Task: estimate the r2SCAN meta-GGA result for Ca4GeTe5 [I4, no. 79] (remark: doubtful).
Answer: electron effective mass 0.43 m_e

Q: What does r2SCAN meta-GGA give for Ba2MgS2I2 [I4/mmm]?
A: The electron effective mass is 0.51 m_e.